Computed values

| Crystal | Space group | Method | Remark | Formation energy [eV/atom] |
|---|---|---|---|---|
| PbSi3Ge4 | P3m1, trigonal | DFT (PBE) | - | 0.2 |
| W3NbTe8 | Pmm2, orthorhombic | r2SCAN meta-GGA | doubtful: it includes the strain energy of another functional's geometry | -0.2 |
| GaBNSb | Pmm2, orthorhombic | PET-MAD-S 1.6 (machine-learned potential) | - | 0.0 |
| TaBiPb2O6 | Pmm2, orthorhombic | MACE-MPA-0 (machine-learned potential) | doubtful: it includes the strain energy of another functional's geometry | -1.9 |